r²SCAN+rVV10 predicts that P4/nmm Ta2Se(001) on Pmn21 AgCd2GaS4(100) has a shortest nearest-neighbor distance across the interface of 3.49 Å and an interface dipole barrier of -0.54 eV. r²SCAN+rVV10 gives the cubic Mo3Ga(110)/rhombohedral KLuS2(10-14) interface a shortest nearest-neighbor distance across the interface of 2.38 Å and an interface dipole barrier of 1.07 eV. r²SCAN+rVV10 gives the monoclinic TaAs2(10-1)/half-Heusler YNiSb(110) interface a shortest nearest-neighbor distance across the interface of 2.25 Å and an interface dipole barrier of 1.35 eV. r²SCAN+rVV10 predicts that the hexagonal ScB2(11-20)/cubic YN(100) interface has a shortest nearest-neighbor distance across the interface of 2.27 Å and an interface dipole barrier of 0.73 eV. r²SCAN+rVV10 predicts that Fddd TiGe2(010) on Pnma GeS(100) has a shortest nearest-neighbor distance across the interface of 2.47 Å and an interface dipole barrier of 0.81 eV. r²SCAN+rVV10 gives the Cu3Au-type VIr3(110)/tetragonal CuInS2(110) interface a shortest nearest-neighbor distance across the interface of 2.26 Å and an interface dipole barrier of -0.11 eV. r²SCAN+rVV10 gives the hexagonal Be(10-10)/orthorhombic GeAsSe(001) interface a shortest nearest-neighbor distance across the interface of 2.20 Å and an interface dipole barrier of 0.08 eV. r²SCAN+rVV10 gives the bcc Cr(100)/tetragonal MnO2(100) interface a shortest nearest-neighbor distance across the interface of 1.91 Å and an interface dipole barrier of -3.03 eV. r²SCAN+rVV10 gives the tetragonal Pt3Ge(112)/tetragonal TmOI(001) interface a shortest nearest-neighbor distance across the interface of 2.67 Å and an interface dipole barrier of 1.15 eV. r²SCAN+rVV10 predicts that the tetragonal CoSn2(101)/cubic BaTe(100) interface has a shortest nearest-neighbor distance across the interface of 3.34 Å and an interface dipole barrier of 0.76 eV. r²SCAN+rVV10 predicts that P4/nmm HfSiS(001) on Fd-3m Ge(100) has a shortest nearest-neighbor distance across the interface of 2.56 Å and an interface dipole barrier of 0.32 eV. r²SCAN+rVV10 predicts that the monoclinic NbAs2(001)/tetragonal InGaAs2(112) [zincblende (110)] interface has a shortest nearest-neighbor distance across the interface of 2.54 Å and an interface dipole barrier of -0.55 eV.